cubic Al4AsN3 [P-43m]
functional: DFT-PBEsol
calculated density: 3.582 g/cm3
average nearest-neighbor distance: 2.011 angstrom
lattice parameter along the a axis: 4.706 angstrom
⟨d⟩ from the Al site to its 3 NNs: 1.976 angstrom

rock-salt RbCl [Fm-3m]
functional: DFT-r2SCAN
calculated density: 2.776 g/cm3
average nearest-neighbor distance: 3.307 angstrom
lattice parameter along the a axis: 6.614 angstrom
⟨d⟩ from the Rb site to its 6 NNs: 3.307 angstrom
experimental value: density = 2800 kg/m³ (cubic, 298 K), a = 6.581 Å (298 K)

rhombohedral AlAg [R-3m]
functional: DFT-PBEsol
calculated density: 6.914 g/cm3
average nearest-neighbor distance: 2.768 angstrom
lattice parameter along the a axis: 2.918 angstrom
lattice constant c: 13.18 angstrom
⟨d⟩ from the Ag site to its 12 NNs: 2.843 angstrom

Ti2Re2SSe7 [P3m1]
functional: r2SCAN+D3(BJ)
calculated density: 6.944 g/cm3
average nearest-neighbor distance: 2.512 angstrom
lattice parameter along the a axis: 3.422 angstrom
lattice constant c: 24.83 angstrom
⟨d⟩ from the Ti site to its 6 NNs: 2.528 angstrom

orthorhombic Fe2CoPt2Ru3 [Pmm2]
functional: DFT-PBEsol
calculated density: 13.90 g/cm3
average nearest-neighbor distance: 2.582 angstrom
lattice parameter along the a axis: 3.712 angstrom
unit-cell parameter b: 3.747 angstrom
lattice constant c: 7.420 angstrom
⟨d⟩ from the Ru site to its 12 NNs: 2.626 angstrom

trigonal CdGe2Cl6 [P-3m1]
functional: rev-vdW-DF2
calculated density: 3.420 g/cm3
average nearest-neighbor distance: 2.680 angstrom
lattice parameter along the a axis: 3.876 angstrom
lattice constant c: 17.55 angstrom
⟨d⟩ from the Cl site to its 3 NNs: 2.681 angstrom

monoclinic RbCoPBr [Cc]
functional: DFT-PBEsol
calculated density: 3.839 g/cm3
average nearest-neighbor distance: 2.509 angstrom
lattice parameter along the a axis: 8.109 angstrom
unit-cell parameter b: 11.50 angstrom
lattice constant c: 4.986 angstrom
conventional-cell β: 108.2 °

Al4SeS3 [P3m1]
functional: PBE+D3(BJ)
calculated density: 2.654 g/cm3
average nearest-neighbor distance: 2.345 angstrom
lattice parameter along the a axis: 3.589 angstrom
lattice constant c: 15.88 angstrom
⟨d⟩ from the Al site to its 4 NNs: 2.402 angstrom

cubic ZrRh [Pm-3m]
functional: DFT-PBE
calculated density: 9.008 g/cm3
average nearest-neighbor distance: 2.854 angstrom
lattice parameter along the a axis: 3.295 angstrom
⟨d⟩ from the Zr site to its 8 NNs: 2.854 angstrom
experimental value: a = 3.255 Å (CsCl-type, high-temperature form)

orthorhombic Li12Mn4SO11 [Amm2]
functional: DFT-PBEsol
remark: not the ground state
calculated density: 2.892 g/cm3
average nearest-neighbor distance: 1.892 angstrom
lattice parameter along the a axis: 3.572 angstrom
unit-cell parameter b: 12.76 angstrom
lattice constant c: 12.88 angstrom
⟨d⟩ from the Mn site to its 4 NNs: 1.928 angstrom

trigonal PbMn5SeTe5 [P3m1]
functional: DFT-PBE
calculated density: 5.010 g/cm3
average nearest-neighbor distance: 2.733 angstrom
lattice parameter along the a axis: 4.466 angstrom
lattice constant c: 23.01 angstrom
⟨d⟩ from the Mn site to its 4 NNs: 2.722 angstrom

rhombohedral Al5Sb3Bi2 [R3m]
functional: DFT-PBE
calculated density: 4.856 g/cm3
average nearest-neighbor distance: 2.719 angstrom
lattice parameter along the a axis: 4.461 angstrom
lattice constant c: 54.66 angstrom
⟨d⟩ from the Al site to its 4 NNs: 2.732 angstrom

SnSi2Ge3 [Cm], Cm order
functional: DFT-PBEsol
calculated density: 4.629 g/cm3
average nearest-neighbor distance: 2.428 angstrom
lattice parameter along the a axis: 7.010 angstrom
unit-cell parameter b: 12.14 angstrom
lattice constant c: 7.020 angstrom
conventional-cell β: 109.4 °

inverse Heusler Mn2CoGe [F-43m], -0.5% uniaxial strain along [001]
functional: DFT-PBEsol
remark: doubtful
calculated density: 8.908 g/cm3
average nearest-neighbor distance: 2.445 angstrom
minimum distance from Co to its nearest neighbors: 2.445 angstrom
longest Co–X distance (X = first-shell neighbor): 2.445 angstrom
mean ε_trans: 0.202 %

GaAl3N4 [Cm], P3m1 order
functional: DFT-r2SCAN
calculated density: 4.029 g/cm3
average nearest-neighbor distance: 1.899 angstrom

Ca6CAs2Te [P4/mmm]
functional: DFT-PBEsol
calculated density: 2.863 g/cm3
average nearest-neighbor distance: 2.895 angstrom
lattice parameter along the a axis: 5.287 angstrom
lattice constant c: 10.99 angstrom
⟨d⟩ from the As site to its 6 NNs: 2.730 angstrom

GaB3N2P2 [P-6m2]
functional: rev-vdW-DF2
calculated density: 2.888 g/cm3
average nearest-neighbor distance: 1.782 angstrom
lattice parameter along the a axis: 3.086 angstrom
lattice constant c: 13.39 angstrom
⟨d⟩ from the Ga site to its 3 NNs: 1.782 angstrom

orthorhombic S [Pmma]
functional: DFT-PBE
calculated density: 2.330 g/cm3
average nearest-neighbor distance: 2.320 angstrom
lattice parameter along the a axis: 7.933 angstrom
unit-cell parameter b: 2.471 angstrom
⟨d⟩ from the S site to its 6 NNs: 2.727 angstrom
experimental value: S (octahedral (orthorhombic), Fddd): density = 2.07 g/cm³ (273 K)

orthorhombic Ga3AlP2As2 [I2_12_12_1]
functional: DFT-PBE
calculated density: 4.185 g/cm3
average nearest-neighbor distance: 2.418 angstrom
lattice parameter along the a axis: 5.621 angstrom
unit-cell parameter b: 5.622 angstrom
lattice constant c: 22.50 angstrom

hexagonal LiAlPBr [P6_3mc]
functional: DFT-PBEsol
calculated density: 2.514 g/cm3
average nearest-neighbor distance: 2.364 angstrom
lattice parameter along the a axis: 4.169 angstrom
lattice constant c: 12.71 angstrom
⟨d⟩ from the Br site to its 4 NNs: 2.787 angstrom

hexagonal BaTiO3 [P6_3/mmc]
functional: DFT-PBEsol
calculated density: 5.759 g/cm3
average nearest-neighbor distance: 2.148 angstrom
lattice parameter along the a axis: 5.737 angstrom
lattice constant c: 9.436 angstrom
⟨d⟩ from the Ti site to its 6 NNs: 1.969 angstrom
experimental value: BaTiO3 (tetragonal, P4mm): density = 6.02 g/cm³ (calculated from crystal structure)

SnSi3 [R-3m]
functional: DFT-r2SCAN
calculated density: 3.397 g/cm3
average nearest-neighbor distance: 2.532 angstrom
lattice parameter along the a axis: 4.907 angstrom
lattice constant c: 14.28 angstrom
⟨d⟩ from the Sn site to its 6 NNs: 2.769 angstrom

double perovskite Cs2NaInCl6, +1.6% biaxial strain in the (001) plane
functional: DFT-PBEsol
calculated density: 3.458 g/cm3
average nearest-neighbor distance: 2.779 angstrom
minimum distance from Cl to its nearest neighbors: 2.506 angstrom
longest Cl–X distance (X = first-shell neighbor): 2.802 angstrom
strain perpendicular to the (001) plane: -0.782 %

B2 RuSi, +2% biaxial strain in the (001) plane
functional: DFT-PBEsol
calculated density: 8.410 g/cm3
average nearest-neighbor distance: 2.550 angstrom
minimum distance from Si to its nearest neighbors: 2.550 angstrom
longest Si–X distance (X = first-shell neighbor): 2.550 angstrom
strain perpendicular to the (001) plane: -1.025 %
experimental value: unstrained RuSi (β, B2, Pm-3m): density = 8.5 g/cm³